First-principles data

Calculations on LiSi2Y2 [P4/mbm] with DFT-PBEsol yield an electron-phonon resistivity at 300 K of 48.5 μΩ·cm. Calculations on Hf2NPd [R3m] with DFT-PBEsol yield an electron-phonon resistivity at 300 K of 45.8 μΩ·cm. With DFT-PBEsol, we obtain for MoP3TaV [Cm] an electron-phonon resistivity at 300 K of 22.1 μΩ·cm. With DFT-PBEsol, we obtain for CuPt2Zn [I4/mmm] an electron-phonon resistivity at 300 K of 3.8 μΩ·cm. Calculations on C2CdGeTi4 [P-6m2] with DFT-PBEsol yield an electron-phonon resistivity at 300 K of 18.4 μΩ·cm. With DFT-r2SCAN, we obtain for As2BaRuTa [I-4m2] an electron-phonon resistivity at 300 K of 88.3 μΩ·cm. With DFT-r2SCAN, we obtain for InSSc2 [R-3m] an electron-phonon resistivity at 300 K of 28.5 μΩ·cm. Calculations on TaCu2Zn3 [P4/mmm] with DFT-r2SCAN yield an electron-phonon resistivity at 300 K of 10.9 μΩ·cm. With DFT-PBEsol, we obtain for Ti2HfRh3 [P4/mmm] an electron-phonon resistivity at 300 K of 47.7 μΩ·cm. With DFT-PBEsol, we obtain for Al3Cu2Ni [P-3m1] an electron-phonon resistivity at 300 K of 7.1 μΩ·cm. With DFT-PBEsol, we obtain for CO3Zr4 [P2/m] (at the lattice parameters of Zr4CN3) an electron-phonon resistivity at 300 K of 33.5 μΩ·cm. With DFT-PBEsol, we obtain for Mo2RhTi3 [P4/mmm] an electron-phonon resistivity at 300 K of 20.7 μΩ·cm. With DFT-PBEsol, we obtain for AlAuBaGa2 [Imm2] an electron-phonon resistivity at 300 K of 21.4 μΩ·cm. Calculations on TiZn [P4/nmm] with DFT-PBEsol yield an electron-phonon resistivity at 300 K of 30.9 μΩ·cm. Calculations on AuCu2Zr [Pmm2] with DFT-r2SCAN yield an electron-phonon resistivity at 300 K of 20.6 μΩ·cm. Calculations on B4HfMg [P6/mmm] (2/2 SL) with DFT-r2SCAN yield an electron-phonon resistivity at 300 K of 8.8 μΩ·cm. With DFT-PBEsol, we obtain for TaTiW4Mo2 [P-4m2] an electron-phonon resistivity at 300 K of 4.7 μΩ·cm. With DFT-PBEsol, we obtain for ScTeZr [P4/nmm] an electron-phonon resistivity at 300 K of 30.2 μΩ·cm. With DFT-PBEsol, we obtain for MoTaW4 [Cmmm] an electron-phonon resistivity at 300 K of 4.8 μΩ·cm. With DFT-PBEsol, we obtain for PtSi [Cmcm] an electron-phonon resistivity at 300 K of 19.4 μΩ·cm. Measurements on PtSi (Pnma) find a resistivity of 30 μΩ cm. Calculations on LaNiCuGa [R3m] with DFT-r2SCAN yield an electron-phonon resistivity at 300 K of 32.1 μΩ·cm. With DFT-PBEsol, we obtain for C2NbSiTi2 [P-6m2] an electron-phonon resistivity at 300 K of 46.7 μΩ·cm. With DFT-r2SCAN, we obtain for Pt [Fm-3m] (+1% uniaxial strain along [001]) an electron-phonon resistivity at 300 K of 10.2 μΩ·cm. Experimentally, unstrained Pt (fcc, Fm-3m) has a resistivity of 9.8 μΩ cm (273 K). With DFT-r2SCAN, we obtain for NSY2 [P63/mmc] (at the lattice parameters of Sc2NS) an electron-phonon resistivity at 300 K of 16.9 μΩ·cm.